Formula & Space group & Case & Functional & Remark & CBM effective mass [m_e] \\
\hline
BeZnSn2As4 & I-42m, tetragonal & - & DFT (r2SCAN) & - & 0.13 \\
Ga5NP4 & I-4, tetragonal & - & TASK & - & 0.16 \\
Na4C4PN3 & Fmm2, orthorhombic & - & optB88-vdW & - & 1.56 \\
In2Al5GaSe4S4 & Cm & - & DFT-LDA & doubtful & 0.50 \\
SrZnOTe & Cmc2_1, orthorhombic & - & r2SCAN+rVV10 & - & 0.22 \\
Cu3AgGe2S6 & P1, triclinic & - & DFT (r2SCAN) & - & 0.12 \\
Y2S2Se & Immm & - & rev-vdW-DF2 & - & 0.45 \\
ordered AlAs0.4Sb0.6 & R3m, rhombohedral & - & DFT (PBEsol) & - & 0.12 \\
HgZn2S2Se & P3m1 & - & DFT-LDA & - & 0.05 \\
InSb5Se4Te5 & Cm & - & r2SCAN+D3(BJ) & doubtful & 0.52 \\
Ga2SeS & Imm2 & sheet, 1 layer & rev-vdW-DF2 & - & 0.20 \\
SrHN & I4mm, tetragonal & - & DFT (r2SCAN) & - & 0.32 \\
Cs2GeBr3Cl2I & Cm, monoclinic & - & mBEEF & - & 0.54 \\
GeBiSbTe4 & C2/m & sheet, 2 layers & rev-vdW-DF2 & - & 0.09 \\
Na2AgAsS4 & Pmn21 & - & DFT-LDA & - & 0.29 \\
Na3BrI2 & I4/mmm, tetragonal & - & r2SCAN+D3(BJ) & - & 0.31 \\
SnGeS3 & P2_1/c, monoclinic & - & r2SCAN+rVV10 & - & 1.05 \\
Ag2ZnSnS4 & Pmc2_1, orthorhombic & - & DFT (r2SCAN) & - & 0.15 \\
Ba4TeSe3S4 & Cm, monoclinic & - & r2SCAN+D3(BJ) & - & 0.86 \\
SrHOI & P6_3mc, hexagonal & - & DFT (PBEsol) & - & 0.32 \\
CrGaSe3 & P2_1/m, monoclinic & sheet, layer count 2 & rVV10 & - & 0.36 \\
Rb4IBr3F4 & Amm2, orthorhombic & - & DFT (r2SCAN) & - & 1.28 \\
Ba2CuAsO & P21/m & - & r2SCAN+rVV10 & doubtful & 0.41 \\
ordered MgS0.6Se0.4 & Immm, orthorhombic & - & DFT (r2SCAN) & doubtful & 0.33 \\
Li2Cu6ZrTiTe8 & F-43m & - & WC & - & 1.35 \\
Na2AgBi3ZrS8 & C2/m, monoclinic & - & mBEEF & - & 0.26 \\
CsHBr2 & I4/mcm, tetragonal & - & DFT (r2SCAN) & - & 0.38 \\
β-quartz GeO2 & - & - & DFT (PBEsol) & - & 0.39 \\
Sr3CoC3P3 & P6_3/m, hexagonal & - & r2SCAN+rVV10 & - & 0.57 \\
TaPtAl & F-43m, cubic & - & DFT (r2SCAN) & - & 0.18 \\
Cs2PdTe2 & Pbam, orthorhombic & - & DFT (PBEsol) & - & 0.57 \\
BaPb4Se5 & Immm, orthorhombic & - & DFT (PBEsol) & doubtful & 0.27 \\